First-principles data

We ran r²SCAN on a Ga atom (neighbours O at 1.88, 1.91 and 1.91 Å; nearest metal Zn at 2.66 Å; 3.56 Å from the defect) with the most spin in its sphere at an O vacancy holding one H (charge 0; as H on metal; the missing O was bonded to 1 In, 2 Ga and 1 Zn; nearest metals Ga at 1.8 Å, Ga at 2.2 Å, In at 2.4 Å, Zn at 2.9 Å and Ga at 3.6 Å) in non-crystalline In–Ga–Zn oxide with [In]:[Ga]:[Zn] = 2:3:1 (remark: not checked against measurements; a learned potential made the glass; it may ionize in a larger cell; this method's Ga and In couplings were 30 to 70% too small in two measured radicals; the isotropic part lacks core polarization; this form is never the stable one in HSE06) and found that its isotropic hyperfine coupling a_iso of gallium-69 is 2794 MHz, its principal ⁶⁹Ga hyperfine coupling constant of smallest magnitude is 2746 MHz, its ⁶⁹Ga hyperfine tensor eigenvalue of second-largest magnitude is 2747 MHz and its ⁶⁹Ga hyperfine coupling Azz (largest-magnitude principal value) is 2889 MHz. When an N atom (in C11H25HfN3; bonded to 2 C and Hf) of reacted HfCp(NMe2)3 (turned into C11H25HfN3 (with H2 from the slab, on O)) on alpha-quartz SiO2(0001) bearing 9.7 geminal silanol groups per square nanometer (at a coverage of 0.70/nm²) is calculated with r2SCAN ΔSCF on r2SCAN+rVV10 geometries (remark: not checked against measurements; other products may be lower), the N 1s binding-energy shift relative to gas-phase HfCp(NMe2)3 (N bonded to 2 C and Hf), averaged over 3 atoms of this kind is 1.08 eV, the ground-state (initial-state) contribution to the N 1s binding-energy shift relative to N bonded to 2 C and Hf in gaseous HfCp(NMe2)3, averaged over 3 such atoms is 1.72 eV and the ΔEFS, final-state part of the N 1s CLS referenced to N bound to 2 C and Hf in gaseous CpHf(NMe2)3, mean of 3 such atoms is -0.64 eV. We ran RPBE//r2SCAN+rVV10 on the etch step (*Si)2(*SiH)CH + H2O2(g) → (*Si)(*SiH)CH(OH) + *Si(OH) (H2O2 breaking the C-Si back bond; C in place of the reacting Si atom) on (2×1)-reconstructed Si(100) surface with each dimer atom capped by a single H (1.18 nm² surface cell) (remark: not checked against measurements) and found that its product energy relative to the separated reactants is -1.86 eV. When the reaction 2 [AlH(CH3)2]2(g) + 1/4 [CuCl]4(g) → CuAl(s) + 2 Al(CH3)3(g) + Al(CH3)2Cl(g) + 2 H2(g) is calculated with RPBE//rev-vdW-DF2 (remark: this method missed its lab check, putting depositions too far uphill), the ΔE_rxn (electronic) is -0.43 eV, the Gibbs reaction energy at 200 °C, all gases at 1 bar each is -2.40 eV, the Gibbs reaction energy at 300 °C, all gases at 1 bar each is -2.77 eV and the Gibbs reaction energy at 400 °C, all gases at 1 bar each is -3.15 eV. When CO adsorbed on amorphous Si3N4 with 4.3 F and 4.3 NH per nm² (coverage 0.86 per nm², intact) is calculated with r2SCAN+rVV10 (remark: one small patch, and a learned potential made the glass; the surface is metastable, as it has a lower form; at best metastable, as a reacted form is lower in r2SCAN+rVV10), the deformation energy of the surface is 0.00 eV, the deformation energy of the adsorbate is 0.00 eV, the ΔE_int of the deformed adsorbate and slab is -0.25 eV, the non-local van der Waals contribution to the adsorption energy is -0.13 eV, the change in zero-point energy upon adsorption is 0.02 eV and the highest-frequency harmonic mode of the adsorbate is 2196 1/cm. We ran PBEsol ΔSCF on r2SCAN+rVV10 geometries on a Ta atom (in C8H19N2Ta; bonded to 2 N, and to 2 O of the surface) of the adsorbed product of the step O-H* + O-Ta(NtBu)(NEt2)2* → (O)2Ta(NtBu)(NEt2)* + HNEt2 (earlier: Ta(NtBu)(NEt2)3 binds at O-H and loses NEt2 as HNEt2) on am-Ta2O5 with a surface OH concentration of 4.7 per nm² (at a coverage of 0.79/nm²) (remark: its lab check passed, but had no case like this; one small patch, and a learned potential made the glass; the surface is metastable, as it has a lower form; its calibration, in a metal, may not carry over; the product may have lower forms; less sure for a transition metal in a compound) and found that its binding energy Eb of the tantalum 4f7/2 level with respect to the vacuum level of the surface without adsorbates (calibrated to one measured line) is 28.56 eV. When Ba/Hf co-doped CaTiO3 perovskite (1 Ba replacing Ca and 1 Hf replacing Ti per 8 f.u.) (P1, one SQS, σij = 0, pseudocubic frame with a ≤ b ≤ c) is calculated with LDA (remark: not checked against measurements), the lattice parameter along the a axis is 3.808 angstrom, the lattice parameter b is 3.837 angstrom, the length of lattice vector c is 3.844 angstrom and the formula-unit volume is 56.18 Å3. When a Mo atom (bonded to 6 F, and to P of the surface) of intact adsorbed MoF6 on bare, unpassivated (110) InP (at a coverage of 0.68/nm²) is calculated with PBEsol ΔSCF on r2SCAN+rVV10 geometries (remark: not checked against measurements; less sure, as electrons probably drifted into a level that the hole pulls down; less sure for a transition metal in a compound), the Mo 3d5/2 XPS peak shift in binding energy, referenced to Mo with 6 bonded F neighbours in MoF6 vapour is -5.59 eV. We ran rev-vdW-DF2 on the reaction Ir(MeCp)(cod)* → Ir(cod)* + (MeCp)* on Ir(111) precovered with 5.6 CO per nm² (1.61 nm² cell, cod: 1,5-cyclooctadiene) (remark: this method missed its lab check on clean surfaces' barriers; DFT didn't follow the whole path) and found that its forward activation barrier from the adsorbed reactant is 1.27 eV and its transition-state energy relative to the gas-phase reactant is 0.16 eV. When interstitial Pd in AlSb (F-43m) is calculated with r2SCAN+rVV10 with HSE06 band edges (remark: a lower state may be missing; a further charge may be stable), the only thermodynamically stable charge state is 0.00 e. When an O atom (bonded to 2 Si at 1.60 to 1.64 Å with an angle of 156°; 2.4 Å from the defect's centre; 1.5 Å into the amorphous SiO2 from the interface at the N face (000-1) of GaN) at interstitial H (charge +1; 0.1 Å into the amorphous SiO2 from the interface at the N face (000-1) of GaN) in a stack of SiO2/GaN structure with polar interfaces is calculated with r2SCAN ΔSCF on HSE06 geometries (remark: atoms' shifts narrowly missed their lab check; one small model of the interface), the XPS binding-energy shift of O 1s from the same atom's defect-free value is 1.31 eV. When a Zn atom (bonded to 3 O; to 4 O without the defect; 1.84 Å from the defect) at an O vacancy (charge 0; the missing O was bonded to 1 In and 2 Zn; nearest metals Zn at 1.8 Å, In at 1.8 Å, Zn at 1.8 Å, In at 3.4 Å and In at 3.4 Å) in non-crystalline In–Ga–Zn oxide with [In]:[Ga]:[Zn] = 1:3:2 is calculated with LAK on r2SCAN geometries (remark: such values missed their lab check; a learned potential made the glass), the zinc-67 quadrupolar coupling C_Q is 14.4 MHz. We ran RPBE//r2SCAN+rVV10 on the etch step *Y + *OH + HF(g) + HF(g) → *Y-F + HF(g) + H2O(g) (HF turning OH into H2O, with a second HF as the proton's relay) on hydroxylated bixbyite Y2O3(111), with 3.1 bridging OH per nm² (1.94 nm² cell) (remark: not checked against measurements) and found that its net reaction energy including product desorption, relative to the separated reactants is -0.69 eV. We ran LDA on BaZrO3 (perovskite, 8 f.u.) with 1 Y-for-Zr and 1 Nb-for-Zr substitutions (lowest-energy arrangement found, stress-free, space group P4/m, pseudocubic axes with a ≤ b ≤ c, single domain at 0 K, clamped strain) (remark: not checked against measurements) and found that its relative permittivity εr in the b direction from the D–E chord between ±1 MV/cm is 71.9, its induced dielectric polarization P_ind (E ∥ b, 1 MV/cm) is 6.28 μC cm⁻² and its stored energy density U under an electric field of 1 MV/cm along b is 2.94 J/cm³. When the band of the C-C stretch of CH bonded to two C and Ru (the 3rd highest in wavenumber of 4 such; one mode per cell) at the reacting site after the step RuCp2 → Ru(C5H5)* + C5H5* on Ru(0001)-(2×2)-O (hcp hollow, 1/4 ML) (cell area 1.0 nm²) is calculated with rev-vdW-DF2 (remark: another conformer than in r2SCAN+rVV10; the product may have lower forms), the avg. bond length (stretching bonds) is 1.435 angstrom. We ran r2SCAN on HSE06 geometries on V_O–Sc_Hf in monoclinic hafnium oxide (charge 0, spin 1/2, on the O site with 3 Hf at a mean 2.08 Å, about C1 symmetry, nucleus: O with 3 Hf at 2.10 to 2.26 Å and 1 Sc at 2.23 Å, 4.43 Å from the atom with the most spin) and found that its ¹⁷O quadrupole coupling constant is 1.08 MHz and its net unpaired spin inside the atomic Voronoi polyhedron is 0.054 electrons. When an O atom (bonded to 3 In; 3.52 Å from the defect) at an O vacancy holding one H (charge -1; as H on metal; the missing O was bonded to 4 In; nearest metals In at 2.0 Å, In at 2.5 Å, In at 2.5 Å, Ga at 2.7 Å and In at 3.2 Å) in amorphous In-Ga-Zn oxide (In:Ga:Zn = 10:1:1) is calculated with r²SCAN (remark: not checked against measurements; a learned potential made the glass; it may ionize in a larger cell; metals trap two of the electrons, and in HSE06 such forms are almost never as stable as charge +1; includes a lasting rearrangement of the glass; without the cell's charged background, about 0.2 eV higher per unit of positive charge; with the core hole its sign may differ), the initial-state ΔBE(O 1s) vs. the O mean in the defect-free film is -0.18 eV and the defect-induced initial-state shift in the O 1s binding energy of the same atom is 0.00 eV. We ran r²SCAN on N substituting for O, with H added, near the a-Al2O3/a-InGa3Zn2O8 interface (z = 6.3 Å into amorphous InGa3Zn2O8, with z = 0 at interface 1) (remark: one site in one model; includes a wider rearrangement of the stack; its depth differs with its charge; not checked against measurements) and found that its detachment energy of hydrogen as a free atom, with the charge state staying at +2 is 3.75 eV. We ran r²SCAN on MgZnO2 (Pmc21) with 6.25% of the Mg sites occupied by Ta (1.3×10²¹ cm⁻³) (ordered alloy, periodic array of neutral dopants, at the undoped r2SCAN lattice, site symmetry 1, no spin-orbit coupling) (remark: the same calculation in HSE06 missed its lab check; another form is close in energy, and other methods may prefer it) and found that its ΔEBM (pristine host, rigid-band model, equal electron density) is 1.109 eV, its rigid-band electron optical effective mass of the undoped host at equal carrier density is 0.506 m_e and its unscreened plasma energy Ep for an equal density of conduction electrons in the frozen band structure of the undoped crystal is 1.90 eV. When interstitial Mo in ZrSiO4 (I41/amd) (in the lowest form on its migration path) is calculated with HSE (remark: not checked against measurements), the relaxation volume in charge state +2 with the Fermi level at the valence band maximum is 12.7 Å3 and the relaxation volume ΔV_rel of the +2 charge state, Fermi energy at the conduction band edge is 21.5 Å3. When a C atom (in CH3; bonded to 3 H, and to Ga of the surface) of reacted AlMe3 (split into C2H6Al (on Ga and O) and CH3 (on Ga)) on bare β-Ga2O3(010) (coverage 0.73 per nm²) is calculated with r2SCAN on r2SCAN+rVV10 geometries (remark: the surface is metastable, as it has a lower form; other products may be lower), the initial-state Bader charge of C (no core hole) is -0.45 e, the QTAIM charge of C in the presence of the core hole, including the hole's charge is -1.25 e and the increase in the adsorbate's Bader electron population with the core hole (an overestimate of the charge transfer) is 0.39. We ran LC-ωPBE-D3(BJ)/SMD//B3LYP-D4 on the aqueous oxidation of the Si-H bond of SiH3-H by peracetic acid with HF (3 additional explicit water molecules, 1 M preassociated etchant, single-step oxidation) (remark: this method missed its lab check) and found that its activation free energy at 25 °C (largest rise from the reactants or any earlier minimum) is 154.0 kJ/mol and its lg(k/s⁻¹) per bond from Eyring theory at 25 °C and c(preassociated etchant) = 1 mol/L is -14.2. When the sublimation Cu4(C6H6F9O3P)4(O2CCF3)4(s) → Cu4(C6H6F9O3P)4(O2CCF3)4(g) (C6H6F9O3P has SMILES FC(F)(F)COP(OCC(F)(F)F)OCC(F)(F)F) (molecular solid, space group C2/c, 2 f.u. per primitive cell, ordered approximation to the disordered crystal) is calculated with r2SCAN+rVV10//rev-vdW-DF2 (remark: the same calculation in rev-vdW-DF2 missed its lab check on differences between like compounds), the static sublimation energy without vibrational contributions is 255.9 kJ/mol and the latent heat of sublimation at 298 K, estimated by subtracting 2RT from the static energy is 250.9 kJ/mol. We ran transition-state theory on RPBE with r2SCAN+rVV10's prefactor on the Zr monomer at an A step (square microfacet) on Al(111) (remark: the same calculation in r2SCAN+rVV10 missed its lab check on barriers; the adatom is metastable, as it's lower once it enters or rearranges the surface) and found that its rate constant k(25 °C) per path for hops along the step's lower edge is 1.5e+08 s⁻¹, its rate constant k(100 °C) per path for hops along the step's lower edge is 1.1e+09 s⁻¹, its rate constant k(250 °C) per path for hops along the step's lower edge is 1e+10 s⁻¹ and its rate constant k(400 °C) per path for hops along the step's lower edge is 3.5e+10 s⁻¹. When wurtzite-structure ZnO with 25% of its cation sites occupied by Ca ((0001) film, equibiaxial strain +2%, one SQS realization (Zn36Ca12O48), single polarization domain) is calculated with r2SCAN+rVV10 (remark: not checked against measurements), the stress-form piezoelectric constant (e33) is 1.95 C/m2, the stress-form piezoelectric constant (e31) is -0.52 C/m2, the stress-form piezoelectric constant (e15) is -0.35 C/m2 and the clamped-film piezoelectric coefficient e31,f is -2.00 C/m2. When an extra oxygen atom in an interstitial position near the boundary between Al2O3 (amorphous) and In2O3(001) (bixbyite) (2.7 Å into the amorphous Al2O3 from interface 2, bonded to 1 Al + 1 In + 1 O at charge +2, bonded to 3 Al at charge -2) is calculated with HSE (remark: one site in one model; a metastable level; its depth differs with its charge; this method missed its lab check; includes rebonding), the vertical level above valence band of bixbyite In2O3 (charge +1 to 0) is 3.36 eV, the ionic relaxation energy in charge state 0 after a vertical transition from charge state +1 is 2.36 eV and the ΔQ = (Σ mi ΔR_i²)^½ between charge states +1 and 0 is 14.6 amu^½ Å. When Ga vacancy near the interface of coherently strained Al0.5Ga0.5N on GaN(0001) (GaN (0001) Ga-face against Al0.5Ga0.5N, interface 1, 6.2 Å into GaN, site bonded to 4 N) is calculated with r²SCAN (remark: one site in one model; one charge is only metastable; the defect moves or rebonds away from this site; a broken-symmetry spin state; the same calculation in HSE06 missed its lab check), the (+2/+1) charge transition level above the VBM of GaN is -0.05 eV. We ran LAK on r2SCAN geometries on an O atom (bonded to 2 Ga and 1 Zn; 3.88 Å from the defect) at an O vacancy (charge 0; the missing O was bonded to 3 Ga; nearest metals Ga at 1.2 Å, Ga at 1.7 Å, Ga at 3.0 Å, Zn at 3.1 Å and Ga at 3.5 Å) in non-crystalline In–Ga–Zn oxide with [In]:[Ga]:[Zn] = 1:4:1 (remark: such values missed their lab check; a learned potential made the glass) and found that its ¹⁷O NMR quadrupolar coupling parameter C_Q is 5.38 MHz. We ran rev-vdW-DF2 on r2SCAN+rVV10 geometries on the reaction Si-Si + HCl → Si-Cl + H-Si of one molecule with one Si-Si bond in amorphous SiOₓ with x = 1.75 (modelled as Si40O70) (at one 2.3 Å bond picked for a low product, with the attacked Si bonded to 3 O and 1 Si, and the leaving Si to 3 O and 1 Si at angles of 110°, 110° and 111° to the bond) (remark: barely checked against measurements; the glass is a bond-switching model; other bonds change too; probably about 0.2 eV too low, to judge by coupled cluster on molecules; the highest of 2 saddles) and found that its transition-state energy relative to the gas-phase molecule and pristine glass is 1.98 eV and its activation barrier ΔE‡ referenced to the molecule's most stable precursor state at the bond is 2.38 eV. When an antiparallel MgBr2/HfSe2 heterobilayer with AbC BaC stacking (MgBr2 on top) (stacking sequence read from the bottom up, capital letters denote anions, lattice-matched by strain) is calculated with rev-vdW-DF2 (remark: not checked against measurements), the potential step (top vacuum minus bottom vacuum) is 82.3 mV, the in-plane rigid-layer mode frequency is 11.9 1/cm and the LB mode frequency (rigid-layer approximation) is 29.1 1/cm. We ran LC-ωPBE-D3(BJ)/SMD//B3LYP-D4 with no outer waters and a literature proton hydration energy on the acid ionization [Zr(C2H3O2)2(OH)2(H2O)](aq) ⇌ H⁺(aq) + [Zr(C2H3O2)2(OH)3]⁻(aq) (ligand, in any protonation state: acetate) (remark: the same calculation in ωB97M-V/SMD missed its lab check; the method's mean absolute error on like measurements is 4.1 log units) and found that its acidity constant pK_a at 25 °C is 7.4. We ran r²SCAN on an O atom (bonded to 2 In and 2 Zn; 3.73 Å from the defect) at an O vacancy holding two H (charge +2; as one H on metal and a hydroxyl; the missing O was bonded to 2 In and 2 Zn; nearest metals In at 2.1 Å, Zn at 2.1 Å, Zn at 2.4 Å, In at 2.8 Å and Zn at 3.0 Å) in amorphous indium zinc oxide with an atomic In:Zn ratio of 1:2 (remark: such values missed their lab check; a learned potential made the glass) and found that its ¹⁷O NMR quadrupolar coupling parameter C_Q is 2.52 MHz and its ηQ is 0.54.